First-principles data

formula; space group; system; theory; remark; result
rhombohedral CdAlSbTe; R3m; temperature: 300, mass of: Al, mass: 118.2; Boltzmann equation in r2SCAN+rVV10, with Al's mass set to 118.2; -; "mean lattice thermal conductivity at 300 K by the Boltzmann equation in r2SCAN, with one element's mass changed 7.02 W/(m K); lattice thermal conductivity in its best direction at 300 K by the Boltzmann equation in r2SCAN, with one element's mass changed 7.32 W/(m K); lattice thermal conductivity in its worst direction at 300 K by the Boltzmann equation in r2SCAN, with one element's mass changed 6.43 W/(m K); ratio of the best direction's lattice thermal conductivity to the worst's at 300 K by the Boltzmann equation in r2SCAN, with one element's mass changed 1.14; mean lattice thermal conductivity with one isotope of each element at 300 K by the Boltzmann equation in r2SCAN, with one element's mass changed 7.11 W/(m K); mean width of the phonons, as a share of their frequency, at 300 K by the Boltzmann equation in r2SCAN, with one element's mass changed 1.45 %"
Mg2SnS4; Pnma; temperature: 300, mass of: Sn, mass: 65.4; Boltzmann equation in r2SCAN, with Sn's mass set to 65.4; -; "mean lattice thermal conductivity at 300 K by the Boltzmann equation in r2SCAN, with one element's mass changed 2.98 W/(m K); lattice thermal conductivity in its best direction at 300 K by the Boltzmann equation in r2SCAN, with one element's mass changed 3.81 W/(m K); lattice thermal conductivity in its worst direction at 300 K by the Boltzmann equation in r2SCAN, with one element's mass changed 2.04 W/(m K); ratio of the best direction's lattice thermal conductivity to the worst's at 300 K by the Boltzmann equation in r2SCAN, with one element's mass changed 1.86; mean lattice thermal conductivity with one isotope of each element at 300 K by the Boltzmann equation in r2SCAN, with one element's mass changed 3.02 W/(m K); mean width of the phonons, as a share of their frequency, at 300 K by the Boltzmann equation in r2SCAN, with one element's mass changed 2.14 %"
orthorhombic LiGaTeS; I2₁2₁2₁; temperature: 300, mass of: Li, mass: 107.9; Boltzmann equation in r2SCAN+rVV10, with Li's mass set to 107.9; -; "mean lattice thermal conductivity at 300 K by the Boltzmann equation in r2SCAN, with one element's mass changed 2.73 W/(m K); lattice thermal conductivity in its best direction at 300 K by the Boltzmann equation in r2SCAN, with one element's mass changed 2.97 W/(m K); lattice thermal conductivity in its worst direction at 300 K by the Boltzmann equation in r2SCAN, with one element's mass changed 2.61 W/(m K); ratio of the best direction's lattice thermal conductivity to the worst's at 300 K by the Boltzmann equation in r2SCAN, with one element's mass changed 1.14; mean lattice thermal conductivity with one isotope of each element at 300 K by the Boltzmann equation in r2SCAN, with one element's mass changed 2.80 W/(m K); mean width of the phonons, as a share of their frequency, at 300 K by the Boltzmann equation in r2SCAN, with one element's mass changed 2.07 %"
tetragonal CdBe₄Te₅; I4̄m2; temperature: 300, mass of: Cd, mass: 9.0; Boltzmann equation in r2SCAN+rVV10, with Cd's mass set to 9; -; "mean lattice thermal conductivity at 300 K by the Boltzmann equation in r2SCAN, with one element's mass changed 21.62 W/(m K); lattice thermal conductivity in its best direction at 300 K by the Boltzmann equation in r2SCAN, with one element's mass changed 26.37 W/(m K); lattice thermal conductivity in its worst direction at 300 K by the Boltzmann equation in r2SCAN, with one element's mass changed 12.10 W/(m K); ratio of the best direction's lattice thermal conductivity to the worst's at 300 K by the Boltzmann equation in r2SCAN, with one element's mass changed 2.18; mean lattice thermal conductivity with one isotope of each element at 300 K by the Boltzmann equation in r2SCAN, with one element's mass changed 26.23 W/(m K); mean width of the phonons, as a share of their frequency, at 300 K by the Boltzmann equation in r2SCAN, with one element's mass changed 0.53 %"
tetragonal Ba₄OF₆; P4₂/nmc; temperature: 300, mass of: F, mass: 127.6; Boltzmann equation in r2SCAN, with F's mass set to 127.6; -; "mean lattice thermal conductivity at 300 K by the Boltzmann equation in r2SCAN, with one element's mass changed 1.87 W/(m K); lattice thermal conductivity in its best direction at 300 K by the Boltzmann equation in r2SCAN, with one element's mass changed 1.87 W/(m K); lattice thermal conductivity in its worst direction at 300 K by the Boltzmann equation in r2SCAN, with one element's mass changed 1.86 W/(m K); ratio of the best direction's lattice thermal conductivity to the worst's at 300 K by the Boltzmann equation in r2SCAN, with one element's mass changed 1.01; mean lattice thermal conductivity with one isotope of each element at 300 K by the Boltzmann equation in r2SCAN, with one element's mass changed 1.87 W/(m K); mean width of the phonons, as a share of their frequency, at 300 K by the Boltzmann equation in r2SCAN, with one element's mass changed 2.86 %"
Y3ScS6; R3; temperature: 300, mass of: Sc, mass: 114.8; Boltzmann equation in r2SCAN, with Sc's mass set to 114.8; -; "mean lattice thermal conductivity at 300 K by the Boltzmann equation in r2SCAN, with one element's mass changed 4.58 W/(m K); lattice thermal conductivity in its best direction at 300 K by the Boltzmann equation in r2SCAN, with one element's mass changed 5.13 W/(m K); lattice thermal conductivity in its worst direction at 300 K by the Boltzmann equation in r2SCAN, with one element's mass changed 4.30 W/(m K); ratio of the best direction's lattice thermal conductivity to the worst's at 300 K by the Boltzmann equation in r2SCAN, with one element's mass changed 1.19; mean lattice thermal conductivity with one isotope of each element at 300 K by the Boltzmann equation in r2SCAN, with one element's mass changed 4.58 W/(m K); mean width of the phonons, as a share of their frequency, at 300 K by the Boltzmann equation in r2SCAN, with one element's mass changed 1.90 %"
LiCaAs; Pnma; temperature: 300, mass of: Li, mass: 23.0; Boltzmann equation in r2SCAN+rVV10, with Li's mass set to 23; -; "mean lattice thermal conductivity at 300 K by the Boltzmann equation in r2SCAN, with one element's mass changed 3.99 W/(m K); lattice thermal conductivity in its best direction at 300 K by the Boltzmann equation in r2SCAN, with one element's mass changed 4.86 W/(m K); lattice thermal conductivity in its worst direction at 300 K by the Boltzmann equation in r2SCAN, with one element's mass changed 3.48 W/(m K); ratio of the best direction's lattice thermal conductivity to the worst's at 300 K by the Boltzmann equation in r2SCAN, with one element's mass changed 1.39; mean lattice thermal conductivity with one isotope of each element at 300 K by the Boltzmann equation in r2SCAN, with one element's mass changed 4.12 W/(m K); mean width of the phonons, as a share of their frequency, at 300 K by the Boltzmann equation in r2SCAN, with one element's mass changed 1.10 %"
monoclinic BiScO₄; P2/c; temperature: 300, mass of: Bi, mass: 45.0; Boltzmann equation in r2SCAN, with Bi's mass set to 45; -; "mean lattice thermal conductivity at 300 K by the Boltzmann equation in r2SCAN, with one element's mass changed 14.39 W/(m K); lattice thermal conductivity in its best direction at 300 K by the Boltzmann equation in r2SCAN, with one element's mass changed 15.50 W/(m K); lattice thermal conductivity in its worst direction at 300 K by the Boltzmann equation in r2SCAN, with one element's mass changed 13.49 W/(m K); ratio of the best direction's lattice thermal conductivity to the worst's at 300 K by the Boltzmann equation in r2SCAN, with one element's mass changed 1.15; mean lattice thermal conductivity with one isotope of each element at 300 K by the Boltzmann equation in r2SCAN, with one element's mass changed 14.40 W/(m K); mean width of the phonons, as a share of their frequency, at 300 K by the Boltzmann equation in r2SCAN, with one element's mass changed 1.17 %"
ilmenite-type LiAsO₃; -; temperature: 300, mass of: Li, mass: 39.1; Boltzmann equation in r2SCAN, with Li's mass set to 39.1; -; "mean lattice thermal conductivity at 300 K by the Boltzmann equation in r2SCAN, with one element's mass changed 11.05 W/(m K); lattice thermal conductivity in its best direction at 300 K by the Boltzmann equation in r2SCAN, with one element's mass changed 14.60 W/(m K); lattice thermal conductivity in its worst direction at 300 K by the Boltzmann equation in r2SCAN, with one element's mass changed 3.94 W/(m K); ratio of the best direction's lattice thermal conductivity to the worst's at 300 K by the Boltzmann equation in r2SCAN, with one element's mass changed 3.70; mean lattice thermal conductivity with one isotope of each element at 300 K by the Boltzmann equation in r2SCAN, with one element's mass changed 11.25 W/(m K); mean width of the phonons, as a share of their frequency, at 300 K by the Boltzmann equation in r2SCAN, with one element's mass changed 1.69 %"
Al4TiO8; C2/m; temperature: 300, mass of: Ti, mass: 12.0; Boltzmann equation in r2SCAN, with Ti's mass set to 12; -; "mean lattice thermal conductivity at 300 K by the Boltzmann equation in r2SCAN, with one element's mass changed 23.68 W/(m K); lattice thermal conductivity in its best direction at 300 K by the Boltzmann equation in r2SCAN, with one element's mass changed 37.74 W/(m K); lattice thermal conductivity in its worst direction at 300 K by the Boltzmann equation in r2SCAN, with one element's mass changed 14.75 W/(m K); ratio of the best direction's lattice thermal conductivity to the worst's at 300 K by the Boltzmann equation in r2SCAN, with one element's mass changed 2.56; mean lattice thermal conductivity with one isotope of each element at 300 K by the Boltzmann equation in r2SCAN, with one element's mass changed 23.72 W/(m K); mean width of the phonons, as a share of their frequency, at 300 K by the Boltzmann equation in r2SCAN, with one element's mass changed 1.20 %"
orthorhombic ordered MgTe₀.₇₅S₀.₂₅; Pmm2; temperature: 300, mass of: S, mass: 79.0; Boltzmann equation in r2SCAN+rVV10, with S's mass set to 79; -; "mean lattice thermal conductivity at 300 K by the Boltzmann equation in r2SCAN, with one element's mass changed 8.97 W/(m K); lattice thermal conductivity in its best direction at 300 K by the Boltzmann equation in r2SCAN, with one element's mass changed 10.38 W/(m K); lattice thermal conductivity in its worst direction at 300 K by the Boltzmann equation in r2SCAN, with one element's mass changed 7.89 W/(m K); ratio of the best direction's lattice thermal conductivity to the worst's at 300 K by the Boltzmann equation in r2SCAN, with one element's mass changed 1.32; mean lattice thermal conductivity with one isotope of each element at 300 K by the Boltzmann equation in r2SCAN, with one element's mass changed 9.36 W/(m K); mean width of the phonons, as a share of their frequency, at 300 K by the Boltzmann equation in r2SCAN, with one element's mass changed 0.87 %"
monoclinic MgZn₂Te₃; Cc; temperature: 300, mass of: Mg, mass: 65.4; Boltzmann equation in r2SCAN, with Mg's mass set to 65.4; -; "mean lattice thermal conductivity at 300 K by the Boltzmann equation in r2SCAN, with one element's mass changed 10.72 W/(m K); lattice thermal conductivity in its best direction at 300 K by the Boltzmann equation in r2SCAN, with one element's mass changed 11.41 W/(m K); lattice thermal conductivity in its worst direction at 300 K by the Boltzmann equation in r2SCAN, with one element's mass changed 10.37 W/(m K); ratio of the best direction's lattice thermal conductivity to the worst's at 300 K by the Boltzmann equation in r2SCAN, with one element's mass changed 1.10; mean lattice thermal conductivity with one isotope of each element at 300 K by the Boltzmann equation in r2SCAN, with one element's mass changed 10.98 W/(m K); mean width of the phonons, as a share of their frequency, at 300 K by the Boltzmann equation in r2SCAN, with one element's mass changed 1.00 %"
tetragonal HgBeTe₂; I4̄2d; temperature: 300, mass of: Hg, mass: 112.4; Boltzmann equation in r2SCAN+rVV10, with Hg's mass set to 112.4; -; "mean lattice thermal conductivity at 300 K by the Boltzmann equation in r2SCAN, with one element's mass changed 2.46 W/(m K); lattice thermal conductivity in its best direction at 300 K by the Boltzmann equation in r2SCAN, with one element's mass changed 2.60 W/(m K); lattice thermal conductivity in its worst direction at 300 K by the Boltzmann equation in r2SCAN, with one element's mass changed 2.20 W/(m K); ratio of the best direction's lattice thermal conductivity to the worst's at 300 K by the Boltzmann equation in r2SCAN, with one element's mass changed 1.18; mean lattice thermal conductivity with one isotope of each element at 300 K by the Boltzmann equation in r2SCAN, with one element's mass changed 2.48 W/(m K); mean width of the phonons, as a share of their frequency, at 300 K by the Boltzmann equation in r2SCAN, with one element's mass changed 1.99 %"
trigonal YbMg₂Bi₂; P3̄m1; temperature: 300, mass of: Mg, mass: 61.0; Boltzmann equation in r2SCAN, with Mg's mass set to 61; without scattering by electrons; "mean lattice thermal conductivity at 300 K by the Boltzmann equation in r2SCAN, with one element's mass changed 2.84 W/(m K); lattice thermal conductivity in its best direction at 300 K by the Boltzmann equation in r2SCAN, with one element's mass changed 3.37 W/(m K); lattice thermal conductivity in its worst direction at 300 K by the Boltzmann equation in r2SCAN, with one element's mass changed 2.57 W/(m K); ratio of the best direction's lattice thermal conductivity to the worst's at 300 K by the Boltzmann equation in r2SCAN, with one element's mass changed 1.31; mean lattice thermal conductivity with one isotope of each element at 300 K by the Boltzmann equation in r2SCAN, with one element's mass changed 2.86 W/(m K); lattice thermal conductivity along a at 300 K by the Boltzmann equation in r2SCAN, with one element's mass changed 2.57 W/(m K)"
SrLu2O4; Cmcm; temperature: 300, mass of: Sr, mass: 40.1; Boltzmann equation in r2SCAN, with Sr's mass set to 40.1; -; "mean lattice thermal conductivity at 300 K by the Boltzmann equation in r2SCAN, with one element's mass changed 8.62 W/(m K); lattice thermal conductivity in its best direction at 300 K by the Boltzmann equation in r2SCAN, with one element's mass changed 12.85 W/(m K); lattice thermal conductivity in its worst direction at 300 K by the Boltzmann equation in r2SCAN, with one element's mass changed 6.24 W/(m K); ratio of the best direction's lattice thermal conductivity to the worst's at 300 K by the Boltzmann equation in r2SCAN, with one element's mass changed 2.06; mean lattice thermal conductivity with one isotope of each element at 300 K by the Boltzmann equation in r2SCAN, with one element's mass changed 8.63 W/(m K); mean width of the phonons, as a share of their frequency, at 300 K by the Boltzmann equation in r2SCAN, with one element's mass changed 1.91 %"
rhombohedral Ca₂PBr; R3̄m; temperature: 300, mass of: P, mass: 74.9; Boltzmann equation in r2SCAN+rVV10, with P's mass set to 74.9; -; "mean lattice thermal conductivity at 300 K by the Boltzmann equation in r2SCAN, with one element's mass changed 2.77 W/(m K); lattice thermal conductivity in its best direction at 300 K by the Boltzmann equation in r2SCAN, with one element's mass changed 3.19 W/(m K); lattice thermal conductivity in its worst direction at 300 K by the Boltzmann equation in r2SCAN, with one element's mass changed 1.92 W/(m K); ratio of the best direction's lattice thermal conductivity to the worst's at 300 K by the Boltzmann equation in r2SCAN, with one element's mass changed 1.66; mean lattice thermal conductivity with one isotope of each element at 300 K by the Boltzmann equation in r2SCAN, with one element's mass changed 2.79 W/(m K); mean width of the phonons, as a share of their frequency, at 300 K by the Boltzmann equation in r2SCAN, with one element's mass changed 2.28 %"